Computed values

[HSE06 (relaxed in HSE06)] oxygen interstitial defect in a-In-Zn-O, In/Zn = 1/2, at a site where it rests at charge 0 as a peroxide ion, with O bonded to Zn at 1.99 Å, In at 2.13 Å, Zn at 2.45 Å, and O bonded to Zn at 2.08 Å, In at 2.30 Å, In at 2.31 Å (remark: a learned potential made the glass; not checked against measurements, and a related check on crystals missed; one site in one model; includes a lasting rearrangement of the glass): effective Hubbard correlation energy U of the defect = -1.55 eV
[transition-state theory on rev-vdW-DF2//r2SCAN+rVV10] H/Si(110) surface, H-covered everywhere but the reaction site, reaction GeH3C4H9(g) → GeH2C4H9* + H* (dissociative adsorption) at two bonded surface atoms (bare Si and bare Si), 1.25 nm² surface cell (remark: r2SCAN+rVV10 missed its lab check on barriers): log10 of the rate constant in s⁻¹ from the adsorbed state at 400 °C = 10.2, log10 of the rate constant in s⁻¹ from the adsorbed state at 600 °C = 10.8, log10 of the rate constant in s⁻¹ from the adsorbed state at 800 °C = 11.2, log10 of the rate constant in s⁻¹ from the adsorbed state at 1000 °C = 11.5
[transition-state theory with Eckart tunneling on CCSD(T)//ωB97X-D3(BJ)] the gas-phase protolysis Al(CH3)2Cl + HI → Al(CH3)2I + HCl (remark: the same calculation in ωB97M-V missed its lab check on rates; its basis overbinds saddles with such heavy atoms, so the barrier is probably too low): log10 k_HPL at 100 °C (k in cm³/molecule/s) = -14.4, log10 k_HPL at 200 °C (k in cm³/molecule/s) = -14.2, log10 k_HPL at 300 °C (k in cm³/molecule/s) = -13.9, log10 k_HPL at 400 °C (k in cm³/molecule/s) = -13.8
[r²SCAN] GaN (P63mc) with Sn on 6.25% of the Ga sites (2.7×10²¹ cm⁻³), periodic array of neutral dopants, at the undoped r2SCAN lattice, no spin-orbit coupling (remark: not checked against measurements): Fermi level referenced to the CBM in the charged, jellium-compensated undoped cell with as many conduction electrons = 1.897 eV
[harmonic transition-state theory on optB88-vdW//rev-vdW-DF2] NHN(a) → N₂(a) + H(a) on the Ru(101̄5) facet (remark: the same calculation in rev-vdW-DF2 missed its lab check on barriers): log10 of the forward rate constant in s⁻¹ at 200 °C = 3.3, log10 of the forward rate constant in s⁻¹ at 300 °C = 5.1, log10 of the forward rate constant in s⁻¹ at 400 °C = 6.3, log10 of the reverse rate coefficient in s⁻¹ per surface site at 300 °C, for unit coverages of the reacting species = 1.6
[optB88-vdW//rev-vdW-DF2] CCCHCCO adsorbed on Cu(111) (remark: the same calculation in rev-vdW-DF2 missed its lab check): ΔE_form with CH₄, H₂O and H₂ gases as the energy reference = 9.13 eV
[HSE06] tetragonal Hf₀.₅Zr₀.₅O₂ in P42/nmc with Si at 3.12% of the cation sites and uncompensated O vacancies at 1.56% of the O sites, cell and ions relaxed to zero stress, single Zr₁₆Hf₁₅SiO₆₃ SQS cell (remark: not checked against measurements): average ion-clamped dielectric constant ε∞ = 4.72
[binary-encounter-Bethe (BEB) theory on Hartree-Fock orbitals with an ωB97M-V threshold] gaseous MgCl(NMe2), name: chloro(dimethylamido)magnesium (remark: not checked against measurements): peak electron-impact TICS = 13.9 Å², incident electron energy at maximum ionization cross section = 69 eV
[r2SCAN+rVV10] free-standing (111) slab of monoclinic (P21/c) HfO₂ with 10 cation layers, uncovered surfaces (remark: not checked against measurements): tensile surface stress along the 7.26 Å in-plane lattice vector (compression negative) = 4.85 N/m, τ⊥ (surface stress normal to the 7.26 Å cell edge, tension positive) = 2.11 N/m, magnitude of the surface stress fxy (x along the 7.26 Å cell edge) = 1.43 N/m
[LAK + Landauer transport] Σ35 (513)[11-2] symmetric tilt grain boundary in fcc Ir (remark: the same calculation in r2SCAN missed its lab check): AR = 0.534 fΩ m², 1 − T̄ (T̄ = mean electron transmission probability) = 51.6 %, Landauer conductance per unit cross-sectional area = 0.9672 ×10¹⁵ S/m²
[PBE0-D3(BJ)] gaseous SnH3(NCO): permanent dipole moment = 3.59 D, energy of the highest occupied molecular orbital = -8.23 eV, theoretical energy difference between the LUMO and the HOMO = 7.43 eV, ZPVE = 87.8 kJ/mol, standard-state entropy at 298 K = 330 J/(mol K), strongest IR band position (harmonic) = 2352 cm-1
[harmonic transition-state theory on r2SCAN+rVV10//rev-vdW-DF2] TiI₃* dissociation to TiI₂* and I* on C54-phase TiSi₂(131) with mixed Si/Ti termination (indexed with a < b < c) (remark: the same calculation in rev-vdW-DF2 missed its lab check on barriers): log10 of the forward rate constant in s⁻¹ at 200 °C = 10.9, log10 of the forward rate constant in s⁻¹ at 300 °C = 11.2, log10 of the forward rate constant in s⁻¹ at 400 °C = 11.4, log10 of the reverse rate coefficient in s⁻¹ per surface site at 300 °C, for unit coverages of the reacting species = 8.9
[ωB97M-V//ωB97X-D3(BJ)] the gas-phase dissociation NHCl2 → NCl2 + H (remark: not checked against measurements): D_0 = 3.38 eV
[r2SCAN-D4/SMD//B3LYP-D4 with 12 explicit outer waters] complexation reaction [CrF₃(H₂O)₃] + F⁻ ⇌ [CrF₄(H₂O)₂]⁻ + H₂O in aqueous solution (remark: the same calculation in ωB97M-V/SMD missed its lab check; the method's mean absolute error on like measurements is 1.9 log units): log10 of the complex formation constant at 25 °C = 1.3
[ωB97M-V//ωB97X-D3(BJ)] O⁻ formation from gas-phase MoO₂Cl₂⁻ by neutral loss of MoOCl₂ (remark: not checked against measurements; unsure, as CCSD(T) disagrees): energy change on dissociation at 0 K = 7.06 eV
[RPBE] 2-atom Ru cluster on bare β-Mo₂N(001), most stable structure located, not reacted with the substrate (remark: the same calculation in r2SCAN+rVV10 missed its lab check; rests on an intact structure that is metastable against reacting with the surface): average adatom–adatom binding energy per atom of the cluster, isolated-adatom reference (positive = attractive) = -0.13 eV, E_detach (one atom to an isolated adatom) = -0.26 eV, energy per atom above the bulk-metal reference = 1.60 eV, average energy per atom needed to remove all atoms of the cluster from the surface to vacuum as free atoms = 4.37 eV